SevenNet-l3i5+D3(BJ) (machine-learned potential) run on BaOsF6 (space group R-3) finished: volume = 14.5 Å³/atom
EAM (force field) run on Pt5Al (space group P4/mmm) finished: volume = 15.1 Å³/atom